DFT results

PBEsol gives the band of the Si-O stretch of OH bonded to Si (mixed with the motion of the slab's own bonds; 3 modes per cell) at the reacting site after the step O-H* + HfBr4 → O-HfBr3* + HBr on (101) surface of α-cristobalite SiO2 with 4.9 Q³ silanols/nm² (simulation cell of 1.6 nm²) (remark: not checked against measurements; the product may have lower forms; rough, from few k-points) an in-plane IR intensity per cell (x + y) of 220 km/mol.